Simulation summary

monoclinic HgAl$_2$Te$_2$Cl$_4$ [P2$_1$]
functional: r2SCAN+D4
mean atomic volume: 29.9 Å^3/atom

monoclinic Cs$_4$Na$_4$Ir$_2$O$_9$ (cesium sodium iridium oxide) [C2/m]
functional: r²SCAN
mass per unit volume: 5.61 g/cm3
cohesive energy (E$_{coh}$): 3.75 eV per atom

BaSn3S4 [R3m]
functional: r2SCAN+rVV10
mean atomic volume: 27.4 Å^3/atom

monoclinic NaCuFe$_2$S$_4$ (sodium copper iron sulfide) [Pc]
functional: r²SCAN
maximum atomic magnetic moment μ$_{max}$: 3.38 μ_B
magnetization: 0.00 T
energy gain of the FM state over the most stable alternative spin configuration: -492 meV per magnetic atom